Calculations on the band of the wag of CH2 bonded to C and N (one mode per cell) at the reacting site before the step O-Hf(NEtMe)(OH)2* + H2O → O-Hf(OH)3* + HNEtMe (earlier: Hf(NEtMe)4 binds at O-H and loses NEtMe as HNEtMe, then H2O replaces the grafted group's NEtMe with OH, releasing HNEtMe (twice)) on hydroxylated α-cristobalite SiO$_2$(101) (single silanols, 4.9 OH/nm²) (supercell cross-section 1.6 nm²) with DFT (PBEsol) (remark: not checked against measurements; rough, from few k-points) yield an IR intensity per cell summed over both in-plane directions of 2.7 km/mol.